Computed values

## diamond cubic tin, [110], [001] shear strain component = +4.5%
PET-OMAD-S (machine-learned potential) results
strain energy: 5.026 meV per atom
shear stress σs: 1.013 GPa

## Cd4SSeTe2 [P-42m, No. 111], [001], [100] shear strain component = +2.25%
PET-OMAD-S+D3(BJ) (machine-learned potential) results
strain energy: 0.856 meV per atom
shear stress σs: 0.406 GPa

## Fe3Ge [Pm-3m], -0.8% biaxial strain in the (001) plane
SevenNet-l3i5 (machine-learned potential) results
strain energy: 0.618 meV per atom
mean biaxial stress (tension positive): -1.036 GPa

## AsTe2 [C2/m, No. 12], [001], [010] shear strain component = +3%
DFT (LDA) results
strain energy: 0.576 meV per atom
shear stress σs: 0.299 GPa

## rock-salt HfN [Fm-3m], +1% biaxial strain in the (111) plane
PET-OMat-S (machine-learned potential) results
strain energy: 2.894 meV per atom
mean biaxial stress (tension positive): 3.954 GPa

## Pd2Ag2Al [I4/mmm, No. 139], [100], [001] shear strain component = +4.5%
PET-OMat-S (machine-learned potential) results
strain energy: 5.476 meV per atom
shear stress σs: 2.453 GPa

## B-type Sc2O3 [C2/m], +1.5% uniaxial strain along [001]
PET-OMAD-S (machine-learned potential) results
strain energy: 2.251 meV per atom
uniaxial stress (tension positive): 4.360 GPa

## Cu3Sn [P63/mmc], +1.5% biaxial strain in the (11-20) plane
DFT (LDA) results
strain energy: 2.628 meV per atom
mean biaxial stress (tension positive): 2.106 GPa